Computed values

We ran LDA on CuTiP₂ [P4/nmm] and found that its volume is 13 Å³/atom.
We ran HSE on Cs2TiBr6 [Fm-3m] and found that its volume is 37 Å³/atom.
We ran r²SCAN on PdCu₃ [I4/mmm] and found that its resistivity from phonons at 300 K (in the basal plane) is 2.304 μΩ cm, its resistivity from phonons at 300 K (along c) is 1.945 μΩ cm, its electron-phonon coupling constant λ is 0.106 and its electrons' mean free path at 300 K is 41.51 nm.
When wurtzite-derived Mg₂PN₃ ([001] axis strained uniaxially by -0.5%) is calculated with r²SCAN, the energy relative to the unstrained cell is 0.129 meV/atom and the uniaxial stress, positive in tension is -0.771 GPa.
When Hf2PtSi2 [Immm] is calculated with vdW-DF2, the formation energy is -0.6 eV/atom.
When CaSrF₂ [C2/m] is calculated with optB88-vdW, the density of states within about 0.4 eV of the Fermi level is 0.446 states/eV per atom.
When ZnGdPtGe2 [I-4m2] (on the lattice of MgGdPtGe2) is calculated with GGA-PBEsol, the density of states within about 0.2 eV of the Fermi level is 0.310 states/eV per atom, the spin polarisation near the Fermi level is -34.09 % and the largest spin moment on one atom is 6.978 μB.
We ran GGA-PBEsol on MoPd₃ [R-3m] ([1-100], [11-20] shear strain component = +6.75%) (remark: without LO-TO splitting) and found that its highest zone-center phonon is 240 cm-1.
We ran rev-vdW-DF2 on Ba₂MgS₂Cl₂ [I4/mmm] and found that its volume is 28 Å³/atom.
We ran r²SCAN on Mg2Hg2SSeTe2 [Cmm2] and found that its formation energy is -0.7 eV/atom.
When Ca₂Sn₄SeS₅ [Cmmm] is calculated with PET-OMat-S (machine-learned potential), the highest zone-centre vibration of the computed cell is 208.1 cm⁻¹.
We ran HSE on IrPt₂Al₂ [P-3m1] (pressure: 10 GPa) and found that its lowest optical phonon at the zone centre (negative if imaginary) is 137.7 cm⁻¹.
When BiAsSe₃ [R3m] (pressure: 2 GPa) is calculated with r2SCAN+rVV10, the calculated band gap is 0.4 eV.
When HfZrO4 [Cmmm] (at 3 GPa) is calculated with r²SCAN, the lattice constant a is 6.807 Å, the lattice constant b is 6.822 Å, the lattice constant c is 3.224 Å, the density is 7.403 g/cm³, the mean distance to the nearest neighbour is 2.075 Å and the shortest distance from Hf to its first shell of neighbours is 2.065 Å.
When LiIrO2 [R-3m] is calculated with MACE-MPA-0 (machine-learned potential), the formation energy is -1.1 eV/atom.
When TaGaSeCl₄ [C2] ([100] axis strained uniaxially by -3%) is calculated with rVV10, the volume is 27 Å³/atom.
We ran GGA-PBEsol on NbNi₃ [P6₃/mmc] and found that its density of states within about 0.2 eV of the Fermi level is 0.562 states/eV per atom, its shear modulus (Hill average) is 101.8 GPa, its Young's modulus (Hill average) is 266.9 GPa, its elastic constant C11 is 407.6 GPa, its elastic constant C12 is 162.1 GPa and its elastic constant C13 is 143.0 GPa.
When Mo2Ag2Cu [I4mm] is calculated with HSE12s+SOC, the calculated band gap is 0.0 eV.
We ran HSE on InAuNiSn [P3m1] and found that its calculated band gap is 0.0 eV.
When CdZn5Te6 [R3m] is calculated with PET-OMat-S+D3(BJ) (machine-learned potential), the volume is 29 Å³/atom.
We ran GGA-PBEsol on LuSc₃In₂N₆ [P3m1] and found that its electron effective mass is 0.32 m_e.
We ran HSE on Mg₂CdZn₂Se₅ [Imm2] and found that its calculated smallest direct gap is 2.514 eV.
We ran MACE-MPA-0 (machine-learned potential) on CaLaZn3In [P3m1] (remark: without LO-TO splitting) and found that its highest zone-center phonon is 160 cm-1.
When TiAu₂Sn [P4/mmm] is calculated with GGA-PBEsol, the elastic constant C13 is 118.5 GPa, the elastic constant C33 is 185.8 GPa, the elastic constant C44 is 49.23 GPa, the Drude plasma energy (mean over directions) is 4.278 eV, the Drude plasma energy (in the basal plane) is 4.044 eV and the Drude plasma energy (along c) is 4.712 eV.
When LaAl2Sb [P4/mmm] is calculated with vdW-DF-C09 (remark: doubtful: it includes the strain energy of another functional's geometry), the formation energy is -0.5 eV/atom.
We ran GGA-PBEsol on SrLa₂SnO₆ [R3] (with the lattice vectors of CaLa₂SnO₆) and found that its static dielectric constant is 18.
When In8PAs5Sb2 [R3m] is calculated with r²SCAN (remark: metallic, and in good metals electrons carry most of the heat; the lattice part leaves out scattering by electrons, so may be too high), the lowest optical phonon at the zone centre (negative if imaginary) is 21.54 cm⁻¹, the mean lattice thermal conductivity at 300 K is 10.64 W/(m K), the lattice thermal conductivity across the c axis at 300 K is 11.53 W/(m K), the lattice thermal conductivity along the c axis at 300 K is 8.868 W/(m K) and the mean lattice thermal conductivity at 300 K with a single isotope of each element is 10.67 W/(m K).
When Pt₇Ni₂ [P-31m] (pressure: 5 GPa) is calculated with r²SCAN, the lowest optical phonon at the zone centre (negative if imaginary) is 65.85 cm⁻¹.
We ran r²SCAN on LaCoIrGe2 [I-4m2] and found that its lattice constant a is 4.110 Å, its lattice constant c is 10.63 Å, its density is 9.898 g/cm³ and its mean distance to the nearest neighbour is 2.577 Å.
We ran r²SCAN on HgCd₄S₂Se₃ [R3m] and found that its density is 5.732 g/cm³, its mean distance to the nearest neighbour is 2.591 Å, its lattice constant a is 4.272 Å, its lattice constant c is 52.30 Å and its mean distance from the Hg site to its 4 nearest neighbours is 2.613 Å.
We ran HSE on Cd2SnGeP4 [I-4] and found that its calculated smallest direct gap is 1.410 eV.
When Zr2SeS [Imma] is calculated with GFN1-xTB (tight binding) (remark: doubtful: it relaxed to a cell whose proportions differ from the given one's by over 8%), the volume is 21 Å³/atom.